compound; symmetry; system; theory; result
titanium nitride; Fm3̄m; kink in the [010]-oriented step on the (100) surface, unreconstructed, from the vicinal (13 -1 3) surface with kinks 6.3 Å apart and terraces 9.1 Å wide, the sort of kink that has 0.5 fewer N atoms than the crystal and its terraces would have; PBEsol; "drop in kink creation energy on geometry optimisation 69 meV; excess broken bonds per kink over a straight step (bond length ≤ 2.53 Å) 1"
platinum; Fm3̄m; kink on the close-packed B-type step (triangular microfacet) on the (111) surface, unreconstructed, from the vicinal (17 19 9) surface with kinks 12.5 Å apart and terraces 8.0 Å wide; PBEsol; drop in kink creation energy on geometry optimisation -3 meV